1. S2W, two-dimensional (2D) nanosheet, lattice parameters set to WSe2 values: PBE0@PBE ionization energy 6.04 eV
2. ordered Sc0.5Al0.5N (P4/mmm, No. 123), under biaxial strain of +2% in the (110) plane: PBE lattice constant a 3.075 Å, lattice constant c 4.439 Å, density 3.957 g/cm³, mean distance to the nearest neighbour 2.139 Å, shortest distance from N to its first shell of neighbours 2.139 Å, longest distance from N to its first shell of neighbours 2.219 Å